Simulation summary

Formula, Symmetry, Theory, Remark, Energy of mixing from Sb4Se3Te3 and Sb4S3Te3 in the R3m structure [meV/atom]
Sb8SeS5Te6, "Cm, monoclinic", PET-OMat-S (machine-learned potential), doubtful: it includes the strain energy of another functional's geometry, -1.201